Calculated properties

A surface Si atom (bonded to O and 3 Si; 2.6 Å below the adsorbate-free surface's top heavy atom) beside reacted H2O2 (split into 2 × OH (on Si)) on Si(100)-(2×1) with every dimer capped by one OH and one H, the OH groups aligned on one side of the row (coverage 0.85 per nm²) was studied in HSE06 ΔSCF on r2SCAN+rVV10 geometries (remark: other products may be lower), where its Si 2p3/2 binding energy (referenced to the vacuum level of the adsorbate-free surface, calibrated to one measured line) equals 104.57 eV and its XPS chemical shift of Si 2p3/2 from the substrate component equals 0.89 eV.

Within PBEsol ΔSCF on r2SCAN+rVV10 geometries, a surface Si atom (bonded to O and 2 C, and to O of the adsorbate; 1.4 Å below the adsorbate-free surface's top heavy atom) beside reacted RuO4 (turned into CH3O4Ru (with CH3 from the slab, on Si)) on α-cristobalite SiO2(101) surface with 2.4 OSi(CH3)3 and 2.4 OH groups per nm² (coverage 0.61 per nm²) (remark: its lab check passed, but had no case like this; one of several forms of this termination; other products may be lower) is found to have a Si 2p3/2 binding energy (referenced to the vacuum level of the adsorbate-free surface, calibrated to one measured line) of 106.35 eV and a XPS chemical shift of Si 2p3/2 from the substrate component of -1.23 eV.

A Si atom (in SiH3; bonded to 3 H, and to 2 Ni and Si of the surface) of reacted SiH3Cl (split into SiH3 (on Ni and Si) and Cl (on Si)) on clean NiSi(010) surface (indexed in Pnma with b as the shortest axis) (coverage 0.89 per nm²) was studied in PBEsol ΔSCF on r2SCAN+rVV10 geometries (remark: its lab check passed, but had no case like this; the thin slab distorts; the surface is metastable, as it has a lower form; other products may be lower), where its EB(Si 2p3/2) (EF = 0, calibrated to one experimental line) equals 100.15 eV and its XPS chemical shift of Si 2p3/2 from the substrate component equals 0.38 eV.

A surface Si atom (bonded to 3 Co, and to N of the adsorbate; 0.2 Å above the adsorbate-free surface's top heavy atom) beside intact adsorbed Co(CO)3(NO) on CoSi2(111) without adsorbates, its outer trilayer consisting of one Co plane between two Si planes (coverage 0.91 per nm²) was studied in PBEsol ΔSCF on r2SCAN+rVV10 geometries (remark: its lab check passed, but had no case like this; at best metastable, as a reacted form is lower), where its EB(Si 2p3/2) (EF = 0, calibrated to one experimental line) equals 99.52 eV and its XPS chemical shift of Si 2p3/2 from the substrate component equals -0.05 eV.